The (11-20) surface of CoNi2Zn (R-3m) (5.0 Å film) was studied in DFT-PBEsol, where its electron work function equals 4.55 eV.
The (10-10) surface of Au5Cu (P-62m) (4.2 Å film) was studied in DFT-HSE06, where its electron work function equals 5.26 eV.